Simulation summary

r2SCAN predicts that substitutional Ce on the Zr site (Ce_Zr) in HfZrO4 in P-1 (alloy with ordered site occupancies) (remark: this charge state isn't settled) has a Bader charge on Ce for defect charge state q = +2 of 2.41 e.

r2SCAN predicts that Ce at the Ge position in α-quartz GeO2 in P3121 has a Bader charge on Ce for defect charge state q = +2 of 2.45 e, a Bader charge on Ce for defect charge state q = 0 of 2.45 e and a Bader charge on Ce for defect charge state q = -1 of 2.23 e.

r2SCAN gives substitutional Ce on the Dy site (Ce_Dy) in Dy2O3 in Ia-3 (8a site, CN = 6 (O), d_avg = 2.28 Å) a Bader charge on Ce for defect charge state q = +1 of 2.35 e, a Bader charge on Ce for defect charge state q = 0 of 2.08 e and a Bader charge on Ce for defect charge state q = -1 of 1.74 e.